Computed values

According to LAK on r2SCAN geometries, an In atom (bonded to 6 O at 2.17 to 2.30 Å) in amorphous indium-gallium oxide (1:1 In:Ga) (defect-free, quenched sample 8) (remark: such values missed their lab check, which had only other elements; a learned potential made the glass) has a ¹¹⁵In quadrupolar coupling constant C_Q of -191 MHz. According to LAK on r2SCAN geometries, an In atom (bonded to 6 O; 3.44 Å from the defect) at interstitial H (charge +1; as a hydroxyl; nearest metals In at 2.4 Å, In at 2.4 Å, In at 3.0 Å, Ga at 3.1 Å and Ga at 3.1 Å) in amorphous indium-gallium oxide (2:1 In:Ga) (remark: such values missed their lab check, which had only other elements; a learned potential made the glass) has a ¹¹⁵In quadrupolar coupling constant C_Q of 145 MHz. According to r²SCAN, an In atom (bonded to 6 O; 3.50 Å from the defect) at an O vacancy with one H 2.0 Å away (charge -1; as H on metal; the missing O was bonded to 1 In and 2 Ga; the metals nearest to the vacant site are In at 1.5 Å, Ga at 2.0 Å, Ga at 2.6 Å, Zn at 3.3 Å and Ga at 3.4 Å) in amorphous In-Ga-Zn-O (In:Ga:Zn = 2:3:1) (remark: such values missed their lab check, which had only other elements; a learned potential made the glass; it may ionize in a larger cell; metals trap two of the electrons, and in HSE06 such forms are almost never as stable as charge +1) has a ¹¹⁵In quadrupolar coupling constant C_Q of -102 MHz and an asymmetry parameter of the nuclear quadrupole interaction of 0.67. According to HSE06 on r2SCAN geometries, an In atom (bonded to 6 O; 2.89 Å from the defect) at interstitial H (charge -1; as a hydroxyl; nearest metals In at 2.6 Å, In at 2.7 Å, In at 2.7 Å, In at 2.9 Å and In at 2.9 Å) in In2O3 (amorphous) (remark: such values missed their lab check, which had only other elements; a learned potential made the glass; metals trap two of the electrons, and in HSE06 such forms are almost never as stable as charge +1; includes a lasting rearrangement of the glass) has a ¹¹⁵In quadrupolar coupling constant C_Q of -265 MHz. At the HSE06 on r2SCAN geometries level, an In atom (bonded to 6 O; 3.30 Å from the defect) at interstitial H (charge -1; as a hydroxyl; nearest metals Ga at 2.3 Å, In at 2.7 Å, In at 2.8 Å, In at 2.9 Å and In at 3.1 Å) in amorphous In-Ga oxide (In:Ga = 3:1) (remark: such values missed their lab check, which had only other elements; a learned potential made the glass; metals trap two of the electrons, and in HSE06 such forms are almost never as stable as charge +1; includes a lasting rearrangement of the glass) shows a ¹¹⁵In quadrupolar coupling constant C_Q of 245 MHz. At the HSE06 on r2SCAN geometries level, an In atom (bonded to 6 O; 3.86 Å from the defect) at interstitial H (charge -1; as H on metal; nearest metals In at 1.8 Å, In at 2.8 Å, Zn at 2.9 Å, Ga at 3.2 Å and In at 3.2 Å) in amorphous In-Ga-Zn oxide (In:Ga:Zn = 10:1:1) (remark: such values missed their lab check, which had only other elements; a learned potential made the glass; usually not the lowest form at this charge; includes a lasting rearrangement of the glass; the sign means little, as η is near 1) shows a ¹¹⁵In quadrupolar coupling constant C_Q of -224 MHz. According to HSE06 on r2SCAN geometries, an In atom (bonded to 6 O; 3.20 Å from the defect) at an O vacancy (charge +2; the missing O was bonded to 3 In; nearest metals In at 2.3 Å, In at 2.4 Å, In at 2.4 Å, In at 3.2 Å and In at 3.5 Å) in amorphous indium-zinc oxide (5:1 In:Zn) (remark: such values missed their lab check, which had only other elements; a learned potential made the glass) has a ¹¹⁵In quadrupolar coupling constant C_Q of -116 MHz. At the HSE06 on r2SCAN geometries level, an In atom (bonded to 5 O; to 6 O without the defect; 2.57 Å from the defect) at an O vacancy (charge 0; the missing O was bonded to 3 In and 1 Zn; nearest metals Zn at 1.5 Å, In at 2.1 Å, In at 2.1 Å, In at 2.6 Å and In at 3.5 Å) in amorphous In-Ga-Zn-O (In:Ga:Zn = 2:1:1) (remark: such values missed their lab check, which had only other elements; a learned potential made the glass; it may ionize in a larger cell; the sign means little, as η is near 1) shows a ¹¹⁵In quadrupolar coupling constant C_Q of 231 MHz.